DFT results

Q: What does PBEsol give for ZrTaC2 (P4mm, tetragonal)?
A: The density of states within about 0.4 eV of the Fermi level is 0.275 states/eV per atom.